We ran r2SCAN+rVV10 on Ag5Sr [No. 191] and found that its magnetization M is 0.00 μB/atom.

When VSb7As24Te48 [No. 8] is calculated with r2SCAN+rVV10 (remark: the magnetic order is undecided), the magnetization M is 0.03 μB/atom.

We ran r2SCAN+rVV10 on Nb3MnSe6 [No. 182] and found that its magnetization M is 0.43 μB/atom.

When Ga7ScMg8Ag16F56 [No. 12] is calculated with DFT (r2SCAN), the magnetization M is 0.00 μB/atom.

We ran r2SCANh on Zn24Hg7PbS32 [No. 8] and found that its magnetization M is 0.00 μB/atom.

When Ga2GeTe [No. 122] is calculated with r2SCAN+rVV10, the magnetization M is 0.00 μB/atom.

When Sc2O [No. 166] is calculated with DFT (r2SCAN), the magnetization M is 0.00 μB/atom.

When PdThSi [No. 109] is calculated with DFT (r2SCAN), the magnetization M is 0.00 μB/atom.

We ran r2SCAN+rVV10 on Sn3Au2 [No. 62] and found that its magnetization M is 0.00 μB/atom.

When PrLaS3 [No. 62] is calculated with DFT (r2SCAN) (remark: 4f moments left out), the magnetization M is 0.00 μB/atom.

We ran DFT (r2SCAN) on TiZr5N6 [No. 193] and found that its magnetization M is 0.00 μB/atom.

We ran r2SCAN+D4 on Ta8CuAg3F48 [No. 2] (remark: the magnetic order is undecided) and found that its magnetization M is 0.07 μB/atom.

We ran r2SCANh on 1T-NiLi2O2 (remark: the magnetic order is undecided) and found that its magnetization M is 0.00 μB/atom.

We ran r2SCAN+rVV10 on ordered PtSe0.5S0.5 [No. 115] and found that its magnetization M is 0.00 μB/atom.

When Fe2ThSiC [No. 63] is calculated with DFT (PBEsol), the magnetization M is 0.00 μB/atom.

We ran DFT (r2SCAN) on Mo2VIn18O36 [No. 1] (remark: the magnetic order is undecided) and found that its magnetization M is 0.02 μB/atom.

When Ni3Sc2Ge5 [No. 72] is calculated with DFT (r2SCAN), the magnetization M is 0.00 μB/atom.

We ran DFT (r2SCAN) on Sn2NiNb4 [No. 140] and found that its magnetization M is 0.00 μB/atom.

We ran r2SCAN+rVV10 on Cu3Hg2In3Te8 [P-4] and found that its magnetization M is 0.00 μB/atom.

We ran DFT (r2SCAN) on Th5AsSe4 [No. 71] and found that its magnetization M is 0.00 μB/atom.

When YLiI4 [No. 13] is calculated with DFT (r2SCAN), the magnetization M is 0.00 μB/atom.

When FeTiGe2 [No. 55] is calculated with DFT (r2SCAN), the magnetization M is 0.00 μB/atom.

When Al7Cu [No. 225] is calculated with DFT (r2SCAN), the magnetization M is 0.00 μB/atom.

We ran DFT (r2SCAN) on Zr5Ge2 [No. 15] and found that its magnetization M is 0.00 μB/atom.

We ran r2SCAN+U on Ti7Cr8LaF48 [No. 148] (remark: the magnetic order is undecided) and found that its magnetization M is 0.48 μB/atom.

We ran r2SCAN+rVV10 on Cs2Te3 [No. 36] and found that its magnetization M is 0.00 μB/atom.

When TbPo [Fm-3m] is calculated with r2SCAN+rVV10 (remark: 4f moments left out), the magnetization M is 0.00 μB/atom.

When InMg2CuS4 [No. 121] is calculated with r2SCAN+rVV10, the magnetization M is 0.00 μB/atom.

We ran DFT (r2SCAN) on Nb2BaRb2O7 [No. 139] and found that its magnetization M is 0.00 μB/atom.

When AgZn3GaSe5 [P1] is calculated with DFT (r2SCAN), the magnetization M is 0.00 μB/atom.

We ran DFT (r2SCAN) on SnCu2TeSe2 [No. 44] and found that its magnetization M is 0.00 μB/atom.

When Ni2In3 [P-3m1] is calculated with r2SCAN+rVV10, the magnetization M is 0.00 μB/atom.